First-principles data

[DFT-LDA] 3R-WS2: lowest optical phonon at the zone centre (negative if imaginary) = 300.5 cm⁻¹
[r2SCAN meta-GGA] NaGaAs (space group C2/m), (001) biaxial strain, ε = -2%: energy relative to the unstrained cell = 4.726 meV/atom, mean in-plane stress, positive in tension = -1.688 GPa
[r2SCAN+D3(BJ)-ATM] In4AsPSb2 (space group I-4), under uniaxial strain of +2% in the [001] direction: volume = 30.7 Å³ per atom
[DFT (PBEsol)] LuAgOSe (space group P4/nmm): mean electron mass = 0.15 electron masses